| Compound | Space group | Method | Mean atomic volume [A^3/atom] |
|---|---|---|---|
| tetragonal AlAuK2I6 | P4/mmm | GGA-PBE | 39.5 |